Formula & Case & Theory & Remark & r_min(Mo-Ru), measured from the antisite atom [Å] & r_min(Mo-Si), measured from the antisite atom [Å] & Nearest-neighbor Mo-Mo separation around the Mo antisite [Å] & AIM charge of the Mo antisite [e] & Hirshfeld-partitioned magnetic moment of the antisite Mo [μB] & Atomic volume of the Mo antisite from Voronoi tessellation [Å3] \\
\hline
Mo substituting for Si at the coincidence interface of tetragonal MoSi2(110) with Ru(0001) & most stable site, one antisite atom per 1.24 nm², matched at 7:19 surface cells, rotated by 4.2°, Ru strained by 1.6% and 1.3% & r2SCAN meta-GGA & an idealized interface, with no sites tried inside the Ru & 2.46 & 2.58 & 2.62 & 0.53 & 0.00 & 13.9 \\